Calculated properties

atomic O adsorbed on fluorinated α-Al2O3(0001), with 15.3 bridging F per nm², coverage 0.73 per nm², reacted: OF (with F from the surface, on Al) by ωB97M-V//r2SCAN+rVV10 (remark: not checked against measurements; other products may be lower) => reactive adsorption energy relative to the gas-phase molecule (negative = exothermic) -0.12 eV